Computed values

| Compound | Symmetry | System | Theory | Remark | Result |
|---|---|---|---|---|---|
| Hf2ZnAl | Amm2 | - | HSE | doubtful: it includes the strain energy of another functional's geometry | formation energy -0.32 eV/atom |
| TaCo3 | I4/mmm | - | r²SCAN | - | formation energy -0.01 eV/atom |
| SrSiCl6 | Fm-3m | - | HSE | - | volume 33.0 Å³/atom |
| TiGeSe | P4/nmm | uniaxial ε_[100] = +1%, ε⊥ = 0 | r²SCAN | - | mean distance to the nearest neighbour 2.666 Å; shortest distance from Ti to its first shell of neighbours 2.718 Å; longest distance from Ti to its first shell of neighbours 2.838 Å |